crystal, space group, system, functional, remark, "calculated direct gap E_g,dir [eV]"
triclinic C6H16O4P2, "P-1, no. 2", at 8 GPa, B1WC, -, 5.548
rhombohedral Al3In2AsSb4, "R3m, no. 160", at the lattice parameters of In2Ga3AsSb4, HSE06, -, 0.558
trigonal Zn3Hg3Se4Te2, "P3m1, no. 156", [0001] axis strained uniaxially by -3%, PBEsol, doubtful: the gap is so narrow that the bands may be crossed or inverted, 0.047
trigonal Sb4TeSe3I4, "P3m1, no. 156", -, r²SCAN+D4, -, 1.344